First-principles data

[r²SCAN+U] ZnCrF5 (space group No. 15): atomic volume = 12.1 Å^3/atom
[DFT-r2SCAN] SmNbB4 (space group Cmmm), (131) surface: workfunction = 3.73 eV
[DFT-r2SCAN] MgBe2Se3 (space group No. 9): bulk modulus = 67 GPa
[r²SCAN, for the best-conducting or the mean polarisation] MgNi2Sb (space group Fm-3m): energy of the first plasmon for the polarisation of highest conductivity or averaged over polarisations = 1.29 eV
[DFT-r2SCAN] orthorhombic YCrO3 (remark: without scattering by spins): κL along a at room temperature (BTE, r2SCAN) = 9.59 W/mK, κL along b at room temperature (r2SCAN, phonon BTE) = 9.62 W/mK, c-axis lattice thermal conductivity at room temperature from the Boltzmann transport equation with r2SCAN = 9.77 W/mK, r2SCAN-BTE orientationally averaged lattice thermal conductivity at room temperature in the isotopically pure limit = 9.69 W/mK, r2SCAN Boltzmann-transport lattice thermal conductivity κl along the best-conducting direction at room temperature = 9.77 W/mK
[DFT-r2SCAN] ordered Ag2Te0.5S2.5 (112) surface (space group No. 87): workfunction = 5.35 eV
[DFT-HSE06] CaFe2O4-type BaLa2O4: theoretical minimum direct band gap = 4.66 eV, theoretical band gap including spin-orbit coupling = 4.53 eV, calculated density = 6.36 g/cc, E_compound − E_competing phases = 3 meV atom⁻¹
[AMSET without the carriers' screening of phonons (r²SCAN's bands fitted to HSE06's, with spin-orbit coupling)] SnP2S6 (space group No. 146): hole mobility at 900 K (AMSET) = 2 cm² V⁻¹ s⁻¹, p-type PF_max (AMSET, 900 K) = 7.4 μW/(cm K²), S (AMSET, p = 10¹⁹ cm⁻³, T = 900 K) = 587 μV K⁻¹, peak p-type ZT at 900 K with an assumed lattice thermal conductivity = 0.55, hole mobility μh at 900 K along the second-highest-mobility axis (AMSET) = 3 cm² V⁻¹ s⁻¹, polar optical phonon scattering rate of holes in the pure crystal at 900 K = 489.5 per ps
[DFT-r2SCAN] TiB (space group No. 63): formation energy from the elements = -0.89 eV/atom; vs experiment: TiB (Pnma): formation enthalpy = -160.25 kJ/mol (298 K)
[DFT-r2SCAN] TiGeO4 (space group Cmmm): elastic shear modulus = 134 GPa, tensile modulus = 338 GPa
[DFT-r2SCAN] Ac2Ag5Zn5 (space group Pmmm): calculated density = 8.92 g/cc, E_compound − E_competing phases = 4 meV atom⁻¹, atomization energy per atom = 2.64 eV/atom, density of states at the Fermi level = 0.50 per eV per atom
[DFT-HSE06] ZrTiInN (space group No. 164): formation energy from the elements = -1.14 eV/atom
[DFT-r2SCAN] Ca4Bi2O9 (space group P-3c1): atomic volume = 14.4 Å^3/atom
[DFT-r2SCAN] Nb2Ge (space group No. 140): atomic volume = 17.0 Å^3/atom
[r²SCAN+U] orthorhombic Ni3(AsO4)2 (120) surface: surface energy per unit area = 1.24 J/m²
[G0W0 from r²SCAN] CuAu3 (space group No. 221): G0W0 electron lifetime at 2 eV = 15.6 fs, electron λ_inel (2 eV, G₀W₀) = 24.0 nm, electron λ_inel (5 eV, G₀W₀) = 4.6 nm, G0W0 hole lifetime at 2 eV = 18.6 fs, G0W0 hole inelastic mean free path at 2 eV = 3.2 nm